DFT results

Calculations on interstitial H near the interface of HfO2/SiO2 on Si(110) (2.7 Å into the amorphous SiO2 from interface 3, the second interface of SiO2 with HfO2, bonded to 1 O at charge +1, bonded to 1 Hf at charge -1) with hybrid DFT (HSE06) (remark: one site in one model; shallow levels aren't counted; its depth differs with its charge) yield a stable charge with the Fermi level at the VBM of Si of 1 e and a stable charge with the Fermi level at the CBM of Si of -1 e.
Calculations on N vacancy close to the Si(001)/Si3N4 interface (at a depth of 0.2 Å in amorphous Si3N4 from interface 2, 3-fold coordinated by Si) with HISS (remark: one site in one model; shallow levels aren't counted; a nearby site is lower; a lower state of another sort isn't counted) yield a stable charge with the Fermi level at the VBM of Si of 3 e and a stable charge with the Fermi level at the CBM of Si of -1 e.